When a Ni-for-In substitution in indium(III) phosphide (ground-state structure at each charge state q) is calculated with DD-r²SCAN, the relaxation volume (charge state -1, electron reservoir at the VBM) is -16.7 Å3, the Ω$_{rel}$ for q = -1 with E$_{F}$ at the conduction-band minimum is -30.7 Å3, the change in formation energy per unit tensile biaxial strain in the (001) plane for charge state -1 with the Fermi level at the valence band maximum is 67 meV/%, the strain derivative of the defect formation energy for uniaxial stress along [110] (tensile strain positive), charge state -1, E$_{F}$ at the VBM, minimum over defect orientations is 21 meV/% and the maximum strain derivative of the defect formation energy over orientations, uniaxial tension along [110], charge state -1, Fermi level at the VBM is 46 meV/%. We ran r2SCAN meta-GGA on Cl trapped at a vacancy of Ti in Ti2AlN (P63/mmc) (Cl next to 3 Ti, one Al atom moved from its own site to a site of Ti) (remark: rough, from a coarse k-mesh) and found that its V$_{rel}$ is 3.1 Å3.